First-principles data

Calculations on an isolated [100] nanowire with a diameter of 1.52 nm, made of cubic Nb [Im-3m, cubic] (33-atom repeat unit) with PBEsol on rescaled r2SCAN geometries (remark: functionals differ widely on its moments; its moments gain little, and may vanish with more k-points) yield a density of states at the Fermi level of 1.40 states/(eV atom).

With DFT (PBEsol), we obtain for a random distribution of Al on the Ti sublattice of tetragonal intermetallic Al3Ti [I4/mmm, tetragonal] (tetragonal D022, Ti-site defect fraction 12%, equivalent to 3.1 in every 100 lattice sites) a density of states at the Fermi level of 0.44 states/(eV atom).

With PBEsol + non-self-consistent spin-orbit coupling on rescaled r2SCAN geometries, we obtain for a free-standing 0.59 nm thick (101) film of WSi2 [I4/mmm] (6 atomic layers, both faces Si-terminated and cut 0.99 Å above the next W layer) a density of states at the Fermi level of 0.759 states/(eV atom).

With DFT (r2SCAN), we obtain for an unsupported 1.04-nm-thick nanosheet with (100) faces, made of cubic intermetallic RuAl [Pm-3m, cubic] (thickness 7 atomic layers, two Al-terminated surfaces, plus an ordered top-side Cl adlayer, areal density 5.6 at./nm²) a density of states at the Fermi level (per atom of the conductor) of 0.590 states/(eV atom).

With PBEsol on rescaled r2SCAN geometries, we obtain for an isolated [110] nanowire with a diameter of 1.07 nm, made of cubic RhSi (rhodium silicide) [P2_13, cubic] (46 atoms per unit cell, composition Rh23Si23) a density of states at the Fermi level of 0.371 states/(eV atom).

Calculations on an isolated [100] nanowire with a diameter of 0.6 nm, made of tetragonal TaP (tantalum phosphide) [I4_1md, tetragonal] (6 atoms per unit cell, composition Ta3P3) with PBEsol + non-self-consistent spin-orbit coupling on rescaled r2SCAN geometries yield a density of states at the Fermi level of 0.558 states/(eV atom).

With RPBE on rescaled r2SCAN geometries, we obtain for a free-standing 3.07 nm thick (111) film of CoSi2 [Fm-3m] (30 atomic layers, both faces Si-terminated and cut 0.77 Å above the next Co layer) a density of states at the Fermi level of 0.441 states/(eV atom).

Calculations on a free-standing 4.98 nm thick (111) film of Pt [Fm-3m] (22 atomic layers) with RPBE on rescaled PBEsol geometries yield a density of states at the Fermi level of 2.23 states/(eV atom).